Task: estimate the r²SCAN+rVV10 result for CaAgSeF (P4/nmm).
Answer: bulk modulus 70 GPa

Q: What does r2SCAN meta-GGA give for LuPt (100) (Pnma)?
A: The work function is 2.69 eV.

Q: What does r²SCAN+rVV10 give for CaSb2Te4 (R-3m)?
A: The density is 5.70 g/cm³, the energy above competing phases is 42 meV/atom and the cohesive energy is 3.13 eV/atom.

Task: estimate the HSE06 hybrid DFT result for BiScSe (P4/nmm).
Answer: computed band gap 0.00 eV

Task: estimate the r2SCAN meta-GGA result for NiAs-type PtSn (P63/mmc).
Answer: density 12.84 g/cm³, energy above competing phases -84 meV/atom, cohesive energy 5.08 eV/atom and states at Fermi level 0.34 per eV per atom
As measured, it has a density of 13.18 g/cm³ (niggliite, nickeline group).

Q: What does r2SCAN meta-GGA give for a neutral Cu vacancy in Cu2HgSiTeS3 (Cm) (Cu-rich)?
A: The formation energy is 0.29 eV.

Q: What does HSE06 hybrid DFT give for Ba₄Nb₂O₉ (P6₃/m)?
A: The computed least direct gap is 5.16 eV and the computed band gap with spin-orbit coupling is 5.16 eV.

Task: estimate the r²SCAN+rVV10 result for Ca3GeO (Pnma).
Answer: net magnetic moment 0.00 μB per atom